Calculated properties

[r2SCAN+rVV10] unsupported 6-cation-layer (010) slab cleaved from ferroelectric o-HfO2 (Pca21), polar axis c, 2×1 cell, bare, doped with 1 La for Hf and 1 interstitial H per 53 Å² cell, dopants in the middle layers (remark: not checked against measurements): solution energy (taking up hexagonal La2O3 and H2O and giving off monoclinic HfO2) = -0.378 eV per La
[ωB97M-V/SMD//B3LYP-D4] Al-N cleavage TS with OH⁻ in water, AlCl2(H2O)-NHAl(OH)2(H2O) cluster model of AlN, 3 further explicit waters, etchant at 1 mol/L, hydrolysis; at this point: Al-N breaks: Al-N Wiberg bond order (bond to the leaving group) = 0.09, intrinsic atomic orbital charge on the central Al = 1.21 e, intrinsic atomic orbital charge on the leaving N = -1.09 e
[ωB97M-V/SMD//B3LYP-D4] the second transition state in the aqueous cleavage of the Si-O bond of Si(OSiH3)F2-OSiH3 (a cluster model of SiO2) by acid hydrolysis with H3O⁺, 1 further explicit water, etchant at 1 mol/L, associative path; at this point: H transfer: Si-O Wiberg bond order (bond to the leaving group) = 0.49, intrinsic atomic orbital charge on the central Si = 2.02 e, intrinsic atomic orbital charge on the leaving O = -0.90 e
[a mean-field microkinetic model on r2SCAN+rVV10//rev-vdW-DF2 (worse than guessing on published processes)] thermal atomic layer deposition of Ru on Ru(0001) from Ru3(CO)12 and HCHO, with Ru3(CO)12 dosed first, doses: 10 Pa for 2 s then 100 Pa for 10 s, with 5 s purges (remark: this model missed its lab check; the model has no sink for the precursor's carbon, so any that stays limits growth; unlimited, CVD-like growth from an endless supply of gas, with solid C favoured; not yet steady): net Ru growth per cycle (300 °C) = 12000 atoms/nm²
[HSE06] gallium vacancy near the interface of Si3N4 with the two polar faces of Al0.25Ga0.75N, 5.8 Å into the Al0.25Ga0.75N from interface 1, the metal face, (0001), of Al0.25Ga0.75N against Si3N4, at a site bonded to 4 N (remark: one site in one model; this method missed its lab check): transition level above valence band of amorphous Si3N4 (-1/-2) = 1.21 eV, transition level below conduction band of amorphous Si3N4 (-1/-2) = 3.23 eV, transition level above valence band of Al0.25Ga0.75N (-2/-3) = 2.42 eV, transition level below conduction band of Al0.25Ga0.75N (-2/-3) = 1.30 eV, transition level above valence band of amorphous Si3N4 (-2/-3) = 1.59 eV, transition level below conduction band of amorphous Si3N4 (-2/-3) = 2.85 eV
[HSE06] Al7GaN8 [Cm], Au substitutional on Al (AuAl), an ordered alloy, on the 2a site with 4 N neighbours at a mean 1.90 Å: distance from the Au atom to its nearest neighbour, N (charge +1) = 2.11 Å, displacement of the Au atom from the lattice site (charge +1) = 0.02 Å, distance from the Au atom to its nearest neighbour, N (charge 0) = 2.12 Å, displacement of the Au atom from the lattice site (charge 0) = 0.08 Å, distance from the Au atom to its nearest neighbour, N (charge -1) = 2.15 Å, displacement of the Au atom from the lattice site (charge -1) = 0.03 Å
[binary-encounter-Bethe (BEB) theory on Hartree-Fock orbitals with an ωB97M-V threshold] gaseous ZnCl(Me-amd), name: chloro(N,N'-dimethylacetamidinato)zinc (remark: this method missed its lab check): peak total electron-impact ionization cross section = 19.3 Å²
[PBEsol ΔSCF on r2SCAN+rVV10 geometries] OH-terminated m-ZrO2(-111) (4.5 bridging OH nm⁻²), surface Zr atom (bonded to 6 O, and to Cl of the adsorbate; 1.3 Å below the adsorbate-free surface's top heavy atom) beside the adsorbed product of the step O-H* + AlMe2Cl → O-AlMeCl* + CH4, coverage 0.75 per nm² (remark: its lab check passed, but had no case like this; the product may have lower forms; less sure for a transition metal in a compound): core-level Zr 3d5/2 binding-energy shift (relative to the substrate's own line) = 0.38 eV
[ωB97M-V/SMD//B3LYP-D4] hydrolytic cleavage of the Si–N bond in water, aided by H3PO4, at a SiH-NH vertex of the otherwise H-capped Si4(NH)6 cage used to model silicon nitride, 3 further explicit waters, etchant at 1 mol/L, associative path (remark: this method missed its lab check; rough, as its top isn't a saddle; ωB97M-V's Si-N barriers are far below those from measured etch rates): Gibbs energy barrier at 25 °C (largest rise from the reactants or any minimum reached first) = 12.6 kJ/mol, log10 of the Eyring rate per bond in s⁻¹ (25 °C, 1 mol/L of etchant) = 10.6
[HSE06 on r2SCAN geometries] selenium-doped InSb (F-43m) with a dopant concentration of 4.5×10²⁰ atoms/cm³ (3.12% of the antimony replaced), periodic array of neutral dopants, at the undoped r2SCAN+rVV10 lattice, no spin-orbit coupling (remark: this method missed its lab check; the sampled k-points may miss some valleys): rise of the absorption edge (undoped host with as many electrons in jellium) = 1.028 eV, optical effective mass (undoped host with as many electrons in jellium) = 0.176 m_e, unscreened plasma energy (undoped host with as many electrons in jellium) = 1.88 eV
[rev-vdW-DF2//r2SCAN+rVV10] otherwise clean GaP(110), reaction C2H5* + H* → C2H6(g) (recombinative desorption) at two top atoms that face each other across a trough (Ga-C2H5 and P-H), 1.25 nm² cell (remark: r2SCAN+rVV10 missed its lab check on barriers): activation barrier = 1.15 eV, reverse barrier (from the adsorbed products) = 1.67 eV
[r2SCAN with semicore states] amorphous mixed oxide of indium, gallium and zinc in the atomic proportions 4:1:1, Zn atom (bonded to 4 O at 1.94 to 2.05 Å), defect-free, quenched sample 7 (remark: such values missed their lab check; a learned potential made the glass): quadrupole coupling C_Q of ⁶⁷Zn = 15.9 MHz
[r2SCAN+rVV10] bare GaAs(110), reaction N2H4 → NHNH2* + H* (dissociative adsorption), 1.35 nm² cell: zero-point correction to the activation barrier (from the adsorbed state) = -0.19 eV, zero-point correction to the transition-state energy (relative to the separated reactants) = -0.10 eV, zero-point correction to the adsorption energy before reaction = 0.09 eV, zero-point correction to the reaction energy (from the separated reactants to the product) = -0.05 eV
[optB86b-vdW on r2SCAN geometries] Ni2Al3 [P-3m1], Ta on Al's site, the lowest of the inequivalent sites, rich limits set by the pure elements or spontaneous vacancies, ignoring other compounds (remark: not checked against measurements): solution energy (Ni-rich, Ta from bulk Ta) = 0.58 eV, solution energy (Al-rich, Ta from bulk Ta) = 1.61 eV
[HSE06] an Al vacancy near the interface of pseudomorphic Al0.5Ga0.5N on GaN(0001), 6.0 Å into the Al0.5Ga0.5N from interface 2, the N face, (000-1), of GaN against Al0.5Ga0.5N, at a site bonded to 4 N (remark: one site in one model; a metastable level; a broken-symmetry spin state; this method missed its lab check): transition level above valence band of GaN (+1/0) = 0.51 eV, transition level below conduction band of GaN (+1/0) = 2.70 eV, transition level above valence band of Al0.5Ga0.5N (+1/0) = 0.97 eV, transition level below conduction band of Al0.5Ga0.5N (+1/0) = 3.17 eV
[RPBE//r2SCAN+rVV10] hydroxylated α-Al2O3(0001), with 15.3 bridging OH per nm², reaction O-H* + (O)2MoF4* → (O)3MoF3* + HF (later ligand exchange; following O-H* + MoF6 → O-MoF5* + HF and then O-H* + O-MoF5* → (O)2MoF4* + HF; the grafted Mo is bonded to two O and one OH of the surface), 1.37 nm² cell (remark: r2SCAN+rVV10 missed its lab check on barriers; the path ends above the lowest product, and the step's own rise may be far lower): overall barrier (largest rise from any state to a later one, desorption included) = 0.61 eV